crystal & case & theory & remark & result \\
\hline
perovskite cell of 8 CaTiO3 units with co-substitution of 4 Ca by Y and 4 Ti by Al & P1, one SQS, σ_ij = 0, pseudocubic frame with a ≤ b ≤ c & r²SCAN+rVV10 & not checked against measurements; the perovskite cell's tilts and polarity may come from its cation order & mean octahedron–anion–octahedron bond angle 153.1 deg; greatest deviation of any interaxial angle from 90° 1.4 deg \\
NaTaO3 perovskite & space group 62 (Pnma), zero applied stress, pseudo-cubic basis with c ≥ b ≥ a & PBEsol & not checked against measurements & mean octahedron–anion–octahedron bond angle 158.1 deg; greatest deviation of any interaxial angle from 90° 0.6 deg \\
perovskite cell of 8 BaTiO3 units with 3 of its barium atoms replaced by calcium & disorder represented by one SQS, zero external stress, Pmm2 space group, a ≤ b ≤ c in pseudocubic notation & PBEsol & not checked against measurements; the perovskite cell's tilts and polarity may come from its cation order & mean octahedron–anion–octahedron bond angle 170.3 deg \\
NdLuO3 perovskite & space group 62 (Pnma), zero applied stress, pseudo-cubic basis with c ≥ b ≥ a & PBEsol & not checked against measurements & mean octahedron–anion–octahedron bond angle 140.2 deg; greatest deviation of any interaxial angle from 90° 2.5 deg \\